Calculations on LiMg3Zr4N8 (lithium magnesium zirconium nitride) in P-4m2 with DFT-r2SCAN yield a net spin moment of 0.05 μB per atom.
Calculations on intermetallic ScWMo2 in P4/nmm with DFT-r2SCAN yield a net spin moment of 0.00 μB per atom.
With DFT-HSE06, we obtain for Yb2Hf3O8 (ytterbium hafnium oxide) in P-1 a net spin moment of 0.00 μB per atom.
With DFT-r2SCAN, we obtain for CsTh6Al7Sn2Si9 in P-6m2 a net spin moment of 0.00 μB per atom.